## clean AlN(10-10), Si atom (in ClH2Si; bonded to 2 H and Cl, and to N of the surface) of reacted SiH2Cl2 (split into ClH2Si (on Al and N) and Cl (on Al)), adsorbed at a surface density of 1.08 × 10¹⁴ per cm²
r2SCAN ΔSCF on r2SCAN+rVV10 geometries results
remark: not checked against measurements; other products may be lower
binding-energy shift ΔEB of the Si 2p3/2 level from that of Si bound to 2 H and 2 Cl in gaseous SiH₂Cl₂: -2.05 eV
silicon 2p3/2 binding-energy shift due to initial-state effects, relative to Si bonded to 2 H and 2 Cl in an isolated SiH₂Cl₂ molecule: -0.58 eV
final-state (relaxation) contribution to the Si 2p3/2 binding-energy shift vs Si bound to 2 H and 2 Cl in gaseous SiH₂Cl₂: -1.47 eV

## Ta in place of one Rh atom 4.5 Å below the stepped Rh(211) surface
rev-vdW-DF2 results
remark: this method missed its lab check on pure metals
E_sub (Ta replacing Rh, solid Ta and Rh as references): -1.87 eV

## SiI(ads) on the mixed Ni–Si termination of NiSi(010) (unit cell edges b < a < c)
optB88-vdW//rev-vdW-DF2 results
remark: the same calculation in rev-vdW-DF2 missed its lab check
formation energy taking SiH₄(g), HI(g) and H₂(g) as reference states: -1.83 eV

## a Ga dangling bond (backed by three As) near the interface of Al2O3 on In0.5Ga0.5As(110), 1.1 Å into the In0.5Ga0.5As from interface 1, the upper (110) face of In0.5Ga0.5As against Al2O3
HSE06 results
remark: one site in one model
total spin moment in charge state 0: 1 μB
nearest-neighbor distance of the Ga atom, to As, charge state 0: 2.462 Å
partial charge of the gallium atom from intrinsic atomic orbitals, charge state 0: -0.04 e
Hirshfeld spin population of the most spin-polarized atom, Ga, charge state 0: 0.36 μB

## α-quartz SiO2 (space group P3221), Sc on Si's site, charge -1, atom: Si with 4 O at 1.58 to 1.64 Å, 3.2 Å from the defect
r²SCAN results
ground-state q_Bader(Si): 3.21 e
shift in the QTAIM atomic charge of Si from its value in the defect-free crystal: -0.02 e

## amorphous In-Ga-Zn oxide (In:Ga:Zn = 5:1:3), O atom (bonded to 2 In and 2 Zn; 3.10 Å from the defect) (the lower in coupling of 2 such) at an O vacancy (charge 0; the missing O was bonded to 3 In and 1 Zn; nearest metals Zn at 1.6 Å, In at 2.0 Å, In at 2.2 Å, In at 2.4 Å and In at 3.6 Å)
r²SCAN results
remark: such values missed their lab check; a learned potential made the glass; it may ionize in a larger cell
C_Q(¹⁷O): -3.46 MHz
quadrupole asymmetry parameter η: 0.84

## Re/1H-TaS₂ free-standing monolayer with one S2 double vacancy, both S atoms of a column removed (one Re atom)
rev-vdW-DF2 results
remark: the same calculation in r2SCAN+rVV10 missed its lab check; a second code binds it more weakly
depth of the deepest binding site below the free-atom energy (positive if bound): 6.95 eV
energy at the penetration transition state, referenced to the free atom: -4.59 eV

## amorphous In-Zn mixed oxide with a molar In-to-Zn ratio of 1:2, O atom (bonded to 3 In and 1 Zn; 2.63 Å from the defect) at interstitial H (charge +1; as a hydroxyl; nearest metals Zn at 2.5 Å, In at 2.5 Å, In at 2.7 Å, In at 2.7 Å and In at 2.8 Å)
HSE06 on r2SCAN geometries results
remark: such values missed their lab check; a learned potential made the glass; the sign means little, as η is near 1
C_Q(¹⁷O): -2.36 MHz